Computed values

[PBEsol] monoclinic VCr2 [#12]: formation energy from the elements = -0.08 eV per atom
[PBEsol] monoclinic Rb4Pd2AsP3 [#6]: formation energy from the elements = -0.51 eV per atom